Calculated properties

MACE-MPA-0 (machine-learned potential) predicts that SrInClBr2 [P21/m] (+2.4% biaxial strain in the (001) plane) has a mean atomic volume of 38 A^3/atom. r²SCAN gives Ga2Al2PAs3 [Fmm2] a mean atomic volume of 22 A^3/atom. WC gives Na2ZnSiS2Se2 [Fmm2] (under biaxial strain of -1.2% in the (010) plane) a mean atomic volume of 24 A^3/atom. LDA gives Pt2AgGa [P4/mmm] a mean atomic volume of 15 A^3/atom. r²SCAN gives molybdenum dinitride [P6_3/mmc] (under 15 GPa) a mean atomic volume of 9 A^3/atom. LDA gives K2PBr5 [I4mm] a mean atomic volume of 30 A^3/atom. GGA-PBEsol predicts that AlIn3PAsSb2 [Cm] has a mean atomic volume of 29 A^3/atom. HSE gives Al3GaSb2Bi2 [Fmm2] a mean atomic volume of 31 A^3/atom.